Q: What does r2SCAN with semicore states give for an O atom (bonded to 2 Ga and 1 Zn at 1.84 to 1.99 Å) in amorphous Ga-Zn-O with Ga:Zn = 5:1 (pristine structure from quench run 4) (remark: such values missed their lab check; a learned potential made the glass)?
A: The ¹⁷O quadrupolar coupling constant C_Q is 6.15 MHz.

Task: estimate the r2SCAN with semicore states result for an O atom (bonded to 3 In and 1 Zn at 1.92 to 2.44 Å) in amorphous In-Zn-O with In:Zn = 5:1 (pristine structure from quench run 7) (remark: such values missed their lab check; a learned potential made the glass).
Answer: ¹⁷O quadrupolar coupling constant C_Q 2.84 MHz

Task: estimate the LAK on r2SCAN geometries result for an O atom (bonded to 3 Ga; 2.59 Å from the defect) at an O vacancy with one H 2.6 Å away (charge -1; as H on metal; the missing O was bonded to 4 Ga; the metals nearest to the vacant site are Ga at 1.5 Å, Ga at 1.8 Å, Ga at 2.3 Å, Ga at 2.3 Å and Ga at 3.3 Å) in amorphous Ga2O3 (remark: such values missed their lab check; a learned potential made the glass; metals trap two of the electrons).
Answer: ¹⁷O quadrupolar coupling constant C_Q 4.32 MHz

Q: What does LAK on r2SCAN geometries give for an O atom (bonded to 3 Ga at 1.84 to 1.89 Å) in amorphous multicomponent oxide with In, Ga and Zn cations in a mole ratio of 1:4:1 (pristine structure from quench run 3) (remark: such values missed their lab check; a learned potential made the glass)?
A: The ¹⁷O quadrupolar coupling constant C_Q is 5.35 MHz.

Task: estimate the LAK on r2SCAN geometries result for an O atom (bonded to 1 Ga and 3 Zn; 3.96 Å from the defect) at an O vacancy (charge 0; the missing O was bonded to 2 Ga and 1 Zn; nearest metals Zn at 1.4 Å, Ga at 1.7 Å, Ga at 3.0 Å, Ga at 3.1 Å and Ga at 3.4 Å) in amorphous Ga-Zn-O with Ga:Zn = 1:1 (remark: such values missed their lab check; a learned potential made the glass).
Answer: ¹⁷O quadrupolar coupling constant C_Q -2.45 MHz

Q: What does DFT (r2SCAN) give for an O atom (bonded to 3 Ga; 3.58 Å from the defect) at an O vacancy (charge 0; the missing O was bonded to 1 In and 2 Zn; nearest metals Zn at 1.6 Å, In at 1.6 Å, Zn at 1.9 Å, Ga at 3.4 Å and Ga at 3.6 Å) in amorphous multicomponent oxide with In, Ga and Zn cations in a mole ratio of 1:2:1 (remark: such values missed their lab check; a learned potential made the glass)?
A: The ¹⁷O quadrupolar coupling constant C_Q is 4.33 MHz and the asymmetry parameter η of the electric field gradient tensor is 0.43.

Q: What does LAK on r2SCAN geometries give for an O atom (bonded to 3 In and 1 Zn at 1.95 to 2.28 Å) in amorphous In-Zn-O with In:Zn = 2:1 (pristine structure from quench run 3) (remark: such values missed their lab check; a learned potential made the glass)?
A: The ¹⁷O quadrupolar coupling constant C_Q is -1.03 MHz.

Task: estimate the LAK on r2SCAN geometries result for an O atom (bonded to 2 In and 1 Ga; 2.85 Å from the defect) at an O vacancy with one H 3.2 Å away (charge -1; as H on metal; the missing O was bonded to 2 In, 1 Ga and 1 Zn; the metals nearest to the vacant site are Ga at 1.5 Å, In at 1.9 Å, In at 2.1 Å, Ga at 3.7 Å and In at 3.8 Å) in amorphous In-Ga-Zn oxide (In:Ga:Zn = 4:1:1) (remark: such values missed their lab check; a learned potential made the glass; it may ionize in a larger cell; metals trap two of the electrons, and in HSE06 such forms are almost never as stable as charge +1; includes a lasting rearrangement of the glass).
Answer: ¹⁷O quadrupolar coupling constant C_Q 3.47 MHz

Q: What does HSE06 on r2SCAN geometries give for an O atom (neighbours Ga at 1.91 Å (which has 5 O), In at 2.07 Å (5 O), In at 2.17 Å (5 O); 2.17 Å from the defect) at an O vacancy (charge 0; the missing O was bonded to 3 In and 1 Ga; nearest metals In at 1.8 Å, In at 2.0 Å, Ga at 2.1 Å, In at 2.7 Å and Ga at 3.7 Å) in amorphous In-Ga-O with In:Ga = 3:1 (remark: such values missed their lab check; a learned potential made the glass; it may ionize in a larger cell)?
A: The ¹⁷O quadrupolar coupling constant C_Q is 6.60 MHz and the asymmetry parameter η of the electric field gradient tensor is 0.27.

Task: estimate the HSE06 on r2SCAN geometries result for an O atom (bonded to 3 Ga; 2.90 Å from the defect) at interstitial H (charge -1; as H on metal; nearest metals Ga at 1.7 Å, Zn at 1.7 Å, Zn at 2.7 Å, Ga at 3.3 Å and Ga at 3.3 Å) in amorphous InGaZnO4 (remark: such values missed their lab check; a learned potential made the glass; usually not the lowest form at this charge; includes a lasting rearrangement of the glass).
Answer: ¹⁷O quadrupolar coupling constant C_Q 3.78 MHz

Q: What does r2SCAN with semicore states give for an O atom (bonded to 2 In and 1 Ga at 1.88 to 2.20 Å) in amorphous multicomponent oxide with In, Ga and Zn cations in a mole ratio of 2:1:2 (pristine structure from quench run 6) (remark: such values missed their lab check; a learned potential made the glass)?
A: The ¹⁷O quadrupolar coupling constant C_Q is 4.10 MHz.

Task: estimate the LAK on r2SCAN geometries result for an O atom (bonded to 3 In at 2.09 to 2.14 Å) in amorphous multicomponent oxide with In, Ga and Zn cations in a mole ratio of 2:1:3 (pristine structure from quench run 6) (remark: such values missed their lab check; a learned potential made the glass).
Answer: ¹⁷O quadrupolar coupling constant C_Q 4.79 MHz

Task: estimate the LAK on r2SCAN geometries result for an O atom (bonded to 3 In; 1.61 Å from the defect) at an O vacancy (charge +2; the missing O was bonded to 4 In; nearest metals In at 2.2 Å, In at 2.3 Å, In at 2.4 Å, In at 2.8 Å and Zn at 3.2 Å) in amorphous In-Zn-O with In:Zn = 1:1 (remark: such values missed their lab check; a learned potential made the glass).
Answer: ¹⁷O quadrupolar coupling constant C_Q 3.17 MHz

Q: What does r2SCAN with semicore states give for an O atom (bonded to 2 Ga and 1 Zn at 1.79 to 1.96 Å) in amorphous Ga-Zn-O with Ga:Zn = 2:1 (pristine structure from quench run 3) (remark: such values missed their lab check; a learned potential made the glass; the sign means little, as η is near 1)?
A: The ¹⁷O quadrupolar coupling constant C_Q is 4.40 MHz.

Task: estimate the r2SCAN with semicore states result for an O atom (bonded to 1 In and 2 Ga at 1.82 to 2.14 Å) (the lower in coupling of 2 such) in amorphous In-Ga-O with In:Ga = 1:5 (pristine structure from quench run 4) (remark: such values missed their lab check; a learned potential made the glass).
Answer: ¹⁷O quadrupolar coupling constant C_Q 4.46 MHz

Task: estimate the LAK on r2SCAN geometries result for an O atom (bonded to 3 In and 1 Ga; 3.63 Å from the defect) at interstitial H (charge -1; as a hydroxyl; nearest metals Ga at 2.4 Å, In at 2.7 Å, In at 2.8 Å, Ga at 2.8 Å and In at 3.0 Å) in amorphous In-Ga oxide (In:Ga = 2:1) (remark: such values missed their lab check; a learned potential made the glass; it may ionize in a larger cell; metals trap two of the electrons, and in HSE06 such forms are almost never as stable as charge +1).
Answer: ¹⁷O quadrupolar coupling constant C_Q 3.12 MHz